DFT results

r²SCAN run on ZnYPO (#129) finished: VB1–VB2 splitting = 0.00 eV
r²SCAN+rVV10 run on DyNa3Cl6 (#14) finished: VB1–VB2 splitting = 0.00 eV
r²SCAN+rVV10 run on ScAgTe2 (#160) finished: VB1–VB2 splitting = 0.00 eV
r²SCAN run on SrDySi4N7 (P63mc) finished: VB1–VB2 splitting = 0.33 eV
r²SCAN+rVV10 run on PmOI (#129) finished: VB1–VB2 splitting = 0.00 eV
r²SCAN run on ReWScRa4O12 (#160) finished: VB1–VB2 splitting = 0.00 eV
r²SCAN run on CaLaON (Pmma) finished: VB1–VB2 splitting = 0.22 eV
r²SCAN+rVV10 run on C8H17N5O5Zn (#5) finished: VB1–VB2 splitting = 0.15 eV
r²SCAN run on PbLi2GeO4 (#31) finished: VB1–VB2 splitting = 0.00 eV
r²SCAN+rVV10 run on Fr5O6At (#12) finished: VB1–VB2 splitting = 0.00 eV
r²SCAN run on Ti2BiLiO6 (#146) finished: VB1–VB2 splitting = 0.66 eV
r²SCAN run on Ba4NpN5 (I4) finished: VB1–VB2 splitting = 0.42 eV